Simulation summary

Formula	Symmetry	System	Method	Computed smallest direct gap [eV]
KCuCl2	I-42d	-	AM05+U	2.327
InGa4AlSb6	P3m1	-	B3LYP	0.793
KHBr2	R-3m	ε_[1-100] = -2.4%, uniaxial	LDA	4.280
Sc2In2AlN5	R3m	-	LDA	2.218
CdPb2Se3	P-3m1	on the lattice of MgPb2Se3	r²SCAN+rVV10	0.870
1T-germanium disulfide	P-3m1	-	rev-vdW-DF2	1.119
Sr2CuO2Br	R-3m	-	GGA-PBEsol	2.525
SO2	Ima2	-	HSE	4.837